{"compound": "gaseous GeMeEt", "system": "name: ethyl(methyl)germanium", "method": "G0W0@ωB97X-D3(BJ)//ωB97X-D3(BJ)", "remark": "not checked against measurements", "binding energy of occupied level 8, counted from the highest, with levels of like energy grouped [eV]": 20.2, "binding energy of occupied level 9, counted from the highest, with levels of like energy grouped [eV]": 22.2, "binding energy of occupied level 10, counted from the highest, with levels of like energy grouped [eV]": 24.0}
{"compound": "gaseous InH(NMe3)", "system": "name: hydrido(trimethylamine)indium", "method": "G0W0@ωB97X-D3(BJ)//ωB97X-D3(BJ)", "remark": "not checked against measurements", "binding energy of occupied level 8, counted from the highest, with levels of like energy grouped [eV]": 16.9, "binding energy of occupied level 9, counted from the highest, with levels of like energy grouped [eV]": 20.4, "binding energy of occupied level 10, counted from the highest, with levels of like energy grouped [eV]": 23.1, "binding energy of occupied level 11, counted from the highest, with levels of like energy grouped [eV]": 23.6, "binding energy of occupied level 12, counted from the highest, with levels of like energy grouped [eV]": 29.3}
{"compound": "gaseous ZnMe2", "system": "name: dimethylzinc", "method": "G0W0@ωB97X-D3(BJ)//ωB97X-D3(BJ)", "remark": "not checked against measurements", "binding energy of occupied level 8, counted from the highest, with levels of like energy grouped [eV]": 21.8}
{"compound": "gaseous GaCpCl2", "system": "name: dichloro(cyclopentadienyl)gallium", "method": "G0W0@ωB97X-D3(BJ)//ωB97X-D3(BJ)", "remark": "not checked against measurements", "binding energy of occupied level 8, counted from the highest, with levels of like energy grouped [eV]": 14.3, "binding energy of occupied level 9, counted from the highest, with levels of like energy grouped [eV]": 14.3, "binding energy of occupied level 10, counted from the highest, with levels of like energy grouped [eV]": 15.8, "binding energy of occupied level 11, counted from the highest, with levels of like energy grouped [eV]": 18.0, "binding energy of occupied level 12, counted from the highest, with levels of like energy grouped [eV]": 18.6, "binding energy of occupied level 13, counted from the highest, with levels of like energy grouped [eV]": 23.0}
{"compound": "gaseous SnMe3(acac)", "system": "name: (acetylacetonato)trimethyltin", "method": "G0W0@ωB97X-D3(BJ)//ωB97X-D3(BJ)", "remark": "not checked against measurements", "binding energy of occupied level 8, counted from the highest, with levels of like energy grouped [eV]": 13.2, "binding energy of occupied level 9, counted from the highest, with levels of like energy grouped [eV]": 13.4, "binding energy of occupied level 10, counted from the highest, with levels of like energy grouped [eV]": 13.6, "binding energy of occupied level 11, counted from the highest, with levels of like energy grouped [eV]": 13.9, "binding energy of occupied level 12, counted from the highest, with levels of like energy grouped [eV]": 14.4, "binding energy of occupied level 13, counted from the highest, with levels of like energy grouped [eV]": 14.6}
{"compound": "gaseous CHCl2I", "system": "name: dichloroiodomethane", "method": "G0W0@ωB97X-D3(BJ)//ωB97X-D3(BJ)", "remark": "not checked against measurements", "binding energy of occupied level 8, counted from the highest, with levels of like energy grouped [eV]": 20.5, "binding energy of occupied level 9, counted from the highest, with levels of like energy grouped [eV]": 22.8, "binding energy of occupied level 10, counted from the highest, with levels of like energy grouped [eV]": 25.7, "binding energy of occupied level 11, counted from the highest, with levels of like energy grouped [eV]": 28.2}
{"compound": "gaseous Sb(OH)(OiPr)2", "system": "name: hydroxodiisopropoxoantimony", "method": "G0W0@ωB97X-D3(BJ)//ωB97X-D3(BJ)", "remark": "not checked against measurements", "binding energy of occupied level 8, counted from the highest, with levels of like energy grouped [eV]": 13.2, "binding energy of occupied level 9, counted from the highest, with levels of like energy grouped [eV]": 13.7, "binding energy of occupied level 10, counted from the highest, with levels of like energy grouped [eV]": 13.7, "binding energy of occupied level 11, counted from the highest, with levels of like energy grouped [eV]": 14.0, "binding energy of occupied level 12, counted from the highest, with levels of like energy grouped [eV]": 14.4, "binding energy of occupied level 13, counted from the highest, with levels of like energy grouped [eV]": 14.9}
{"compound": "gaseous Ga(acac)", "system": "name: (acetylacetonato)gallium", "method": "G0W0@ωB97X-D3(BJ)//ωB97X-D3(BJ)", "remark": "not checked against measurements", "binding energy of occupied level 8, counted from the highest, with levels of like energy grouped [eV]": 14.4, "binding energy of occupied level 9, counted from the highest, with levels of like energy grouped [eV]": 14.5, "binding energy of occupied level 10, counted from the highest, with levels of like energy grouped [eV]": 14.7, "binding energy of occupied level 11, counted from the highest, with levels of like energy grouped [eV]": 15.3, "binding energy of occupied level 12, counted from the highest, with levels of like energy grouped [eV]": 16.4, "binding energy of occupied level 13, counted from the highest, with levels of like energy grouped [eV]": 16.5}
{"compound": "gaseous SnF2(OH)2", "system": "name: difluorodihydroxotin", "method": "G0W0@ωB97X-D3(BJ)//ωB97X-D3(BJ)", "remark": "not checked against measurements", "binding energy of occupied level 8, counted from the highest, with levels of like energy grouped [eV]": 19.4, "binding energy of occupied level 9, counted from the highest, with levels of like energy grouped [eV]": 31.7, "binding energy of occupied level 10, counted from the highest, with levels of like energy grouped [eV]": 36.2}
{"compound": "gaseous SiHClBrI", "system": "name: bromochloroiodosilane", "method": "G0W0@ωB97X-D3(BJ)//ωB97X-D3(BJ)", "remark": "not checked against measurements", "binding energy of occupied level 8, counted from the highest, with levels of like energy grouped [eV]": 21.8, "binding energy of occupied level 9, counted from the highest, with levels of like energy grouped [eV]": 24.8, "binding energy of occupied level 10, counted from the highest, with levels of like energy grouped [eV]": 26.0}
{"compound": "gaseous InMe2(NEtMe)", "system": "name: (ethylmethylamido)dimethylindium", "method": "G0W0@ωB97X-D3(BJ)//ωB97X-D3(BJ)", "remark": "not checked against measurements", "binding energy of occupied level 8, counted from the highest, with levels of like energy grouped [eV]": 13.9, "binding energy of occupied level 9, counted from the highest, with levels of like energy grouped [eV]": 14.4, "binding energy of occupied level 10, counted from the highest, with levels of like energy grouped [eV]": 15.2, "binding energy of occupied level 11, counted from the highest, with levels of like energy grouped [eV]": 15.9, "binding energy of occupied level 12, counted from the highest, with levels of like energy grouped [eV]": 18.8, "binding energy of occupied level 13, counted from the highest, with levels of like energy grouped [eV]": 21.3}
{"compound": "gaseous InCl(NMe3)", "system": "name: chloro(trimethylamine)indium", "method": "G0W0@ωB97X-D3(BJ)//ωB97X-D3(BJ)", "remark": "not checked against measurements", "binding energy of occupied level 8, counted from the highest, with levels of like energy grouped [eV]": 14.7, "binding energy of occupied level 9, counted from the highest, with levels of like energy grouped [eV]": 16.7, "binding energy of occupied level 10, counted from the highest, with levels of like energy grouped [eV]": 17.0, "binding energy of occupied level 11, counted from the highest, with levels of like energy grouped [eV]": 20.4, "binding energy of occupied level 12, counted from the highest, with levels of like energy grouped [eV]": 22.7, "binding energy of occupied level 13, counted from the highest, with levels of like energy grouped [eV]": 23.7}
{"compound": "gaseous MgCp(tBu)", "system": "name: (tert-butyl)(cyclopentadienyl)magnesium", "method": "G0W0@ωB97X-D3(BJ)//ωB97X-D3(BJ)", "remark": "not checked against measurements", "binding energy of occupied level 8, counted from the highest, with levels of like energy grouped [eV]": 13.8, "binding energy of occupied level 9, counted from the highest, with levels of like energy grouped [eV]": 14.5, "binding energy of occupied level 10, counted from the highest, with levels of like energy grouped [eV]": 14.9, "binding energy of occupied level 11, counted from the highest, with levels of like energy grouped [eV]": 17.3, "binding energy of occupied level 12, counted from the highest, with levels of like energy grouped [eV]": 17.6, "binding energy of occupied level 13, counted from the highest, with levels of like energy grouped [eV]": 18.1}
{"compound": "gaseous NI3", "system": "name: nitrogen triiodide", "method": "G0W0@ωB97X-D3(BJ)//ωB97X-D3(BJ)", "remark": "not checked against measurements", "binding energy of occupied level 8, counted from the highest, with levels of like energy grouped [eV]": 21.9, "binding energy of occupied level 9, counted from the highest, with levels of like energy grouped [eV]": 27.1}